With DFT (PBE), we obtain for orthorhombic PdPtGe2 (No. 31) (remark: doubtful: it includes the strain energy of another functional's geometry) a formation energy referenced to the Pnma phases of PtGe and PdGe of -11.32 meV atom⁻¹.

With r²SCAN+rVV10, we obtain for monoclinic Pd3PtGe4 (No. 6) (remark: doubtful: it includes the strain energy of another functional's geometry) a formation energy referenced to the Pnma phases of PtGe and PdGe of -8.675 meV atom⁻¹.